DFT results

formula & system & theory & remark & atoms-in-molecules (AIM) Bader charge of Ga [e] & total Bader charge of the ligands [e] & Ga atom outward displacement [angstrom] & length of the shortest bond between Ga and a surface atom [angstrom] & number of remaining Ga–surface bonds \\
\hline
sixfold-coordinated site on GaF₃(011̄2) & top Ga atom (originally bonded to 6 F) carrying 1 acac (the surface has 1 F fewer), 2.01 nm² cell & r2SCAN+rVV10 & - & 2.22 & -0.57 & -0.04 & 1.88 & 5 \\
β-Ga₂O₃(010) slab with a fluorinated surface holding 11.6 F per nm² & top Ga atom (originally bonded to 3 F and 2 O) carrying 2 acac (the surface has 2 F fewer), 1.37 nm² cell & r2SCAN+rVV10 & a state may be metastable; the surface is metastable, as it has a lower form & 2.10 & -1.17 & 0.13 & 1.90 & 4 \\